Within HSE06+BSE, VSnO₄ (Cmmm, No. 65) (1 + 1 superlattice) is found to have a binding energy of the lowest direct exciton of 1.738 eV and an energy of the lowest bright exciton of 2.397 eV. AgInSeS (R-3m) (2 + 2 superlattice) was studied in DFT (PBEsol), where its volume equals 20 Å³ per atom. In₂Cu₅Ir₅ (P2/m, No. 10) (1 + 1 superlattice) was studied in DFT-LDA, where its density of states within about 0.4 eV of the Fermi level equals 1.089 states/eV per atom. SiGeS2Se2 (C2/m) (2 + 2 superlattice) was studied in DFT-LDA, where its computed band gap equals 1.2 eV. Ru₂NiAl (Fm-3m, No. 225) was studied in DFT (PBEsol), where its computed band gap equals 0.0 eV. CoCuPtAl2 (Pmm2) (1 + 1 superlattice) was studied in r2SCAN meta-GGA, where its volume equals 13 Å³ per atom. Hf₂Zr₂C (P4/mmm, No. 123) (1 + 1 superlattice) was studied in vdW-DF-cx, where its computed band gap equals 0.0 eV. Within PET-OMat-S (machine-learned potential), Ti6NbMoCu4 (Pmmm) (1 + 1 superlattice) is found to have a bulk modulus of 126 GPa. Within PBEsol+SOC, PtAuNiGa (P4/nmm) (1 + 1 superlattice) is found to have a density of states within about 0.4 eV of the Fermi level of 0.660 states/eV per atom. Within HSE06 hybrid DFT, BaSrCa₄SeTe₅ (C2/m, No. 12) (2 + 2 superlattice) is found to have a volume of 34 Å³ per atom. Within r²SCAN+rVV10, HfZrNi₂Au₂Al₂ (P-3m1, No. 164) (2 + 2 superlattice) is found to have a density of states within about 0.4 eV of the Fermi level of 0.435 states/eV per atom. CoPd₂InSb (P-6m2, No. 187) was studied in r2SCAN meta-GGA (remark: doubtful: it includes the strain energy of another functional's geometry), where its formation energy equals -0.2 eV per atom.